At the MACE-MPA-0 (machine-learned potential) level, CuAs3O8 (space group C2/m) (remark: without LO-TO splitting) shows a top zone-centre optical mode of 873 cm^-1. At the SevenNet-0 (machine-learned potential) level, Hf6CN2 (space group P-31m) (remark: without LO-TO splitting) shows a top zone-centre optical mode of 534 cm^-1. According to SevenNet-l3i5 (machine-learned potential), Ir6UGe6 (space group P6/mmm) (remark: not the ground state; without LO-TO splitting) has a top zone-centre optical mode of 294 cm^-1. At the MACE-MPA-0 (machine-learned potential) level, ZnCoTaSc (space group P4mm) (remark: without LO-TO splitting) shows a top zone-centre optical mode of 173 cm^-1.